Simulation summary

We ran PBE on GaInCu₂O₄ in P3̄m1 and found that its frequency of the lowest Γ-point optical mode (negative values denote imaginary frequencies) is 42.30 cm^-1. When MoW₂GeSi₅ in Cm is calculated with SevenNet-0 (machine-learned potential) (remark: without LO-TO splitting), the maximum zone-center phonon frequency (no LO-TO splitting) is 344 cm^-1.